crystal & space group & system & method & result \\
\hline
SnZrAs2I2 & P2/m & - & PBE+D3(BJ) & shortest Zr–X distance (X in the first shell) 2.731 Å; maximum distance from Zr to its first-shell neighbors 2.897 Å \\
silver arsenide (Ag$_{3}$As) & Pmm2 & biaxial ε$_{∥}$ = +2%, (001) plane & rev-vdW-DF2 & average DOS within approximately ±0.2 eV of the Fermi level 0.314 states/eV per atom; mean carrier speed at the Fermi energy 7.014 10⁵ m/s; strain energy 4.078 meV/atom; mean biaxial stress (tension positive) 1.777 GPa \\